1. rhombohedral Ni3Cu7 (R-3m): r2SCAN (remark: the magnetic order is undecided) net spin moment 0.00 Bohr magnetons per atom
2. monoclinic La3Ni4Ga2 (C2/m): r²SCAN+rVV10 net spin moment 0.00 Bohr magnetons per atom
3. tetragonal Ti2CuSb3 (P-4m2): r²SCAN+rVV10 (remark: the magnetic order is undecided) net spin moment 0.08 Bohr magnetons per atom
4. orthorhombic SrPtIn (Pnma): r²SCAN+rVV10 net spin moment 0.00 Bohr magnetons per atom
5. Ti4BC3 (Pm-3m): r2SCAN net spin moment 0.00 Bohr magnetons per atom
6. Hf3N4 (Cmcm): r2SCAN net spin moment 0.00 Bohr magnetons per atom
7. rhombohedral Ba3(AsO4)2 (R-3m): HSE06 net spin moment 0.00 Bohr magnetons per atom
8. rhombohedral La2Cu5Zn12 (R-3m): r²SCAN+rVV10 net spin moment 0.00 Bohr magnetons per atom
9. Bi15Sc16OsO48 (P1): r2SCAN (remark: the magnetic order is undecided) net spin moment 0.01 Bohr magnetons per atom
10. rhombohedral Ca2RhCu3 (R-3m): r2SCAN net spin moment 0.00 Bohr magnetons per atom
11. tetragonal Sm2Bi2Ti3O12 (I4/mmm): HSE06 (remark: 4f moments left out) net spin moment 0.00 Bohr magnetons per atom
12. monoclinic Y3AsTe2 (C2/m): r²SCAN+rVV10 net spin moment 0.00 Bohr magnetons per atom
13. ZnInPS (R3m): B3LYP net spin moment 0.00 Bohr magnetons per atom
14. monoclinic Ca7BeGe16O40 (Cm): r²SCANh net spin moment 0.00 Bohr magnetons per atom
15. tetragonal BaGaAlS4 (P4/nbm): r2SCAN net spin moment 0.00 Bohr magnetons per atom
16. monoclinic InGa11Si36C36N12 (Cm): r2SCAN net spin moment 0.00 Bohr magnetons per atom